First-principles data

## Mn2SCl2 (space group C2/m, #12), neutral chlorine vacancy (V_Cl), 30-atom host supercell, chemical potentials taken from the elemental phases
r2SCAN+rVV10 results
ΔE_f: 4.5 eV

## SbTeBr (space group C2/m, #12), neutral tellurium vacancy (V_Te), 36-atom host supercell, chemical potentials taken from the elemental phases
mBEEF results
remark: doubtful: it includes the strain energy of another functional's geometry
ΔE_f: 1.0 eV

## CsMg4As3 (space group P4/mmm, #123), neutral cesium vacancy (V_Cs), 32-atom host supercell, chemical potentials taken from the elemental phases
HSE06 results
remark: doubtful: it includes the strain energy of another functional's geometry
ΔE_f: 3.3 eV

## ordered Mg2.5Zn0.5In (space group C2/m, #12), neutral zinc-on-indium antisite (Zn_In), 32-atom host supercell, chemical potentials taken from the elemental phases
LDA results
remark: doubtful: it includes the strain energy of another functional's geometry
ΔE_f: 0.4 eV

## Pb2HfNbO6 (space group I4mm, #107), neutral oxygen vacancy (V_O) (site 3 of 3), 30-atom host supercell, chemical potentials taken from the elemental phases
MACE-MPA-0 (machine-learned potential) results
ΔE_f: 5.2 eV

## Li2ScMnSe4 (space group P2/m, #10), neutral selenium vacancy (V_Se) (next to 3 Li, 2 Mn and 1 Sc), 32-atom host supercell, chemical potentials taken from the elemental phases
TM results
remark: doubtful: it includes the strain energy of another functional's geometry
ΔE_f: 1.6 eV

## Ta5WAl2C4 (space group P-3m1, #164), neutral tungsten vacancy (V_W), 48-atom host supercell, chemical potentials taken from the elemental phases
BEEF-vdW results
remark: doubtful: it includes the strain energy of another functional's geometry
ΔE_f: 0.8 eV

## Zr2NiAl8 (space group P4/mmm, #123), neutral aluminum-on-zirconium antisite (Al_Zr), 33-atom host supercell, chemical potentials taken from the elemental phases
PBEsol results
ΔE_f: 2.2 eV

## ZrCr6Ge6 (space group P6/mmm), neutral Ge vacancy (site 1 of 3), 39-atom cell, from the pure elements
r2SCAN results
ΔE_f: 2.6 eV

## Hf2NbTe6, neutral tellurium vacancy (V_Te) (next to 3 Hf) in a sheet, 27-atom host supercell, chemical potentials taken from the elemental phases
optB88-vdW results
remark: doubtful: it includes the strain energy of another functional's geometry
ΔE_f: 2.3 eV

## Ga3NPAs (space group P3m1), neutral P vacancy (site 1 of 2), 48-atom cell, from the pure elements
r2SCAN+D3(BJ)-ATM results
remark: doubtful
ΔE_f: 3.3 eV

## Sc5In2AlN8 (space group C222, #21), neutral scandium vacancy (V_Sc) (site 4 of 4), 48-atom host supercell, chemical potentials taken from the elemental phases
HSE06 results
remark: doubtful: it includes the strain energy of another functional's geometry
ΔE_f: 11.0 eV

## IrRh (space group R-3m, #166), neutral interstitial carbon atom (C_i), rhodium-rich, 32 atoms/cell
r2SCAN results
remark: doubtful
ΔE_f: 1.7 eV

## KIrS2 (space group R-3m, #166), neutral sulfur self-interstitial (S_i), 28-atom host supercell, chemical potentials taken from the elemental phases
LDA results
remark: doubtful: it includes the strain energy of another functional's geometry
ΔE_f: 0.9 eV

## Sr3Ir4Sn4 (space group I-42m, #121), neutral tin-on-strontium antisite (Sn_Sr), 33-atom host supercell, chemical potentials taken from the elemental phases
r2SCAN results
ΔE_f: 2.7 eV

## ordered Hf0.875Ti0.125C (space group C2/m, #12), neutral titanium-on-hafnium antisite (Ti_Hf) (site 1 of 4), 32-atom host supercell, chemical potentials taken from the elemental phases
r2SCAN+SOC results
remark: doubtful: it includes the strain energy of another functional's geometry
ΔE_f: 0.5 eV

## MnSnS4, neutral Mn vacancy in a sheet, 36-atom cell, from the pure elements
HSE06 results
ΔE_f: 6.4 eV

## ScNi4Au (space group F-43m, #216), neutral gold vacancy (V_Au), 24-atom host supercell, chemical potentials taken from the elemental phases
SevenNet-0 (machine-learned potential) results
ΔE_f: 1.7 eV

## Re2SeTe3 (space group P-1), neutral Se vacancy, 36-atom cell, from the pure elements
HSE06 results
remark: doubtful: it includes the strain energy of another functional's geometry
ΔE_f: 3.8 eV

## Mg3Ag7Ga2 (space group I4/mmm, #139), neutral gallium vacancy (V_Ga), 24-atom host supercell, chemical potentials taken from the elemental phases
SevenNet-0 (machine-learned potential) results
remark: doubtful: it relaxed to a cell whose proportions differ from the given one's by over 8%
ΔE_f: 0.9 eV

## AuAlS2 (space group R-3m, #166), neutral sulfur vacancy (V_S), 64-atom host supercell, chemical potentials taken from the elemental phases
HSE06 results
remark: doubtful: it includes the strain energy of another functional's geometry
ΔE_f: 2.3 eV

## V4C2Si (space group Cmcm), neutral V vacancy (3-fold site), 42-atom cell, from the pure elements
r2SCAN results
ΔE_f: 3.3 eV

## Zr5S8 (space group C2/m, #12), neutral zirconium vacancy (V_Zr) (site 1 of 3), zirconium-rich, 26 atoms/cell
PET-MAD-S 1.6 (machine-learned potential) results
ΔE_f: 2.0 eV

## Hf2SnSe6, neutral hafnium-on-tin antisite (Hf_Sn) in a sheet, 36-atom host supercell, chemical potentials taken from the elemental phases
r2SCAN+D3(BJ)-ATM results
remark: doubtful: it includes the strain energy of another functional's geometry
ΔE_f: -3.8 eV

## Zr10Si7 (space group P-31m, #162), neutral interstitial carbon atom (C_i), silicon-rich, 34 atoms/cell
r2SCAN results
ΔE_f: -0.9 eV

## Mg4Zr5 (space group I4/mmm), neutral Zr vacancy (next to 6 Mg and 6 Zr), 27-atom cell, Zr-rich
WC results
remark: doubtful: it includes the strain energy of another functional's geometry
ΔE_f: 1.8 eV

## Cs2ZrCl6 (space group Fm-3m), neutral Zr interstitial, 36-atom cell, from the pure elements
r2SCAN results
ΔE_f: 2.3 eV

## Zr8ZnN4 (space group P-1, #2), neutral nitrogen vacancy (V_N), 26-atom host supercell, chemical potentials taken from the elemental phases
PET-OMat-S (machine-learned potential) results
ΔE_f: 3.8 eV

## SrGd2O4 (space group Fd-3m), neutral O vacancy, 28-atom cell, from the pure elements
r2SCAN results
ΔE_f: 6.7 eV

## Fe6CoSi (space group P4/mmm, #123), neutral silicon vacancy (V_Si), 32-atom host supercell, chemical potentials taken from the elemental phases
MACE-MPA-0 (machine-learned potential) results
ΔE_f: 3.1 eV

## Zr6NO2 (space group Pnnm, #58), neutral oxygen vacancy (V_O), 36-atom host supercell, chemical potentials taken from the elemental phases
HSE06 results
remark: doubtful: it includes the strain energy of another functional's geometry
ΔE_f: 5.5 eV

## Nb5Ge2Sb (space group I4/mcm), neutral Nb vacancy (4-fold site), 32-atom cell, from the pure elements
r2SCAN+SOC results
remark: doubtful: it includes the strain energy of another functional's geometry
ΔE_f: 1.6 eV